- monoclinic hafnia [P2₁/c, #14], (Oᵢ–Oᵢ) defect complex, charge -1, spin 1/2, about C1 symmetry, nucleus: O with 3 Hf at 2.03 to 2.11 Å and 1 O at 2.27 Å, 2.27 Å from the atom with the most spin: DD-PBE0 on HSE06 geometries (remark: this charge is never the stable one) ¹⁷O Fermi contact term -2.54 MHz, ¹⁷O anisotropic hfi parameter (A∥ − a)/2 -4.52 MHz, C_Q(¹⁷O) 2.17 MHz, integrated spin magnetization in the atom's Voronoi volume 0.023 electrons
- alpha-quartz silicon dioxide [P3₂21, #154], Tc_Si, charge +2, spin 1/2, about C2 symmetry, nucleus: O with 2 Si at 1.58 to 1.62 Å, 3.91 Å from the atom with the most spin, mean of 2 alike: DD-PBE0 on HSE06 geometries ¹⁷O Fermi contact term -0.45 MHz, ¹⁷O anisotropic hfi parameter (A∥ − a)/2 -0.46 MHz, C_Q(¹⁷O) -5.62 MHz, integrated spin magnetization in the atom's Voronoi volume 0.001 electrons
- sapphire (aluminum oxide), (Hᵢ–Hᵢ) defect complex, charge +1, spin 1/2, about C1 symmetry, nucleus: O with 1 H at 1.76 Å and 4 Al at 1.87 to 2.01 Å, 1.76 Å from the atom with the most spin: HSE (remark: this charge is never the stable one) ¹⁷O Fermi contact term -56.6 MHz, ¹⁷O anisotropic hfi parameter (A∥ − a)/2 -16.0 MHz, C_Q(¹⁷O) 1.74 MHz, η_Q 0.53, integrated spin magnetization in the atom's Voronoi volume 0.091 electrons, N_s↑ − N_s↓ in the atom's PAW sphere 0.007 electrons